{"compound": "Au1 C4 Li3", "space_group": "R3̄m", "method": "DD-r2SCANH with spin-orbit coupling", "offset of the lowest direct gap above the band gap computed with DD-r²SCANH [eV]": 0.14}
{"compound": "Al2 S3", "space_group": "Cc", "method": "DD-r2SCANH", "offset of the lowest direct gap above the band gap computed with DD-r²SCANH [eV]": 0.12}
{"compound": "LuCuSe2", "space_group": "P3m1", "method": "DD-r2SCANH with spin-orbit coupling", "offset of the lowest direct gap above the band gap computed with DD-r²SCANH [eV]": 0.43}
{"compound": "Na1 O4 Re1", "space_group": "Cmcm", "method": "DD-r2SCANH with spin-orbit coupling", "offset of the lowest direct gap above the band gap computed with DD-r²SCANH [eV]": 0.00}
{"compound": "As1 K1 Sr1", "space_group": "P4/nmm", "method": "DD-r2SCANH with spin-orbit coupling", "offset of the lowest direct gap above the band gap computed with DD-r²SCANH [eV]": 0.11}
{"compound": "Li3 Mg2 N3 Zn1", "space_group": "Imm2", "method": "DD-r2SCANH with spin-orbit coupling", "offset of the lowest direct gap above the band gap computed with DD-r²SCANH [eV]": 0.00}
{"compound": "Br1 I1 Lu2 O2", "space_group": "Pmma", "method": "DD-r2SCANH with spin-orbit coupling", "offset of the lowest direct gap above the band gap computed with DD-r²SCANH [eV]": 0.00}
{"compound": "Al4 Ga2 O9", "space_group": "C2/m", "method": "DD-r2SCANH with spin-orbit coupling", "offset of the lowest direct gap above the band gap computed with DD-r²SCANH [eV]": 0.12}